Simulation summary

Compound	Case	Functional	Remark	Nuclear quadrupole coupling constant C_Q of ⁷¹Ga [MHz]
amorphous InGaZnO4	Ga atom (bonded to 4 O; 3.02 Å from the defect) at interstitial H (charge +1; as a hydroxyl; nearest metals Ga at 2.4 Å, Ga at 2.5 Å, Zn at 2.7 Å, Ga at 3.0 Å and Ga at 3.1 Å)	HSE06 on r2SCAN geometries	such values missed their lab check; a learned potential made the glass	10.1